First-principles data

| Compound | Space group | Functional | Formation energy [eV per atom] |
|---|---|---|---|
| NbV2Sn6 | C222 | PET-OMat-S (machine-learned potential) | 0.09 |